Calculated properties

As₂Te₂Se (P2₁/c), temperature: 300 / derived from AMSET without the carriers' screening of phonons (r2SCAN's bands fitted to HSE06's, with spin-orbit coupling), and from the phonons' Boltzmann equation (r2SCAN+rVV10) / peak n-type ZT at 600 K with the lattice thermal conductivity scaled from 300 K 1.84